Calculated properties

crystal  system  theory  remark  C 1s core-electron binding-energy shift relative to C bonded to H and 2 C in pyridine vapor, mean over 3 such atoms [eV]
hydroxylated monoclinic HfO2(-111), with 2.3 terminal OH, 2.3 bridging OH and 2.3 H2O per nm²  C atom (bonded to H and 2 C; one of 3 alike) of intact adsorbed pyridine, coverage 0.76 per nm²  HSE06 ΔSCF on r²SCAN+rVV10 geometries  not checked against measurements  -0.13